First-principles data

Crystal; Space group; Case; Method; Remark; Total spin population on the Hf atoms [electrons]; Total spin population on the O atoms [electrons]; Total spin population on the Ta atoms [electrons]; Total spin population on the Zr atoms [electrons]
HfO₂; Pca2₁; Zr-Ta pair (Zr_Hf–Ta_Hf), Q = -1, S = 1, ~C1; DD-PBE0 on HSE06 geometries; the electron may be partly the host's own; 0.14; 0.52; 1.28; 0.06